DFT results

Task: estimate the DFT (LDA) result for Se substituting for S (site 2 of 4) in VSn2NbS8 (P2/m) (1 in 16).
Answer: average DOS within approximately ±0.4 eV of the Fermi level 0.367 states/eV per atom, spin polarisation in the vicinity of the Fermi level 45.46 %, total magnetic moment per cell 3.565 μ_B and maximum atom-resolved spin moment 1.358 μ_B

Q: What does HISS give for an Ag atom occupying an Al lattice site in H-phase Ti2AlN (25% Ag doping)?
A: The average DOS within approximately ±0.4 eV of the Fermi level is 0.308 states/eV per atom.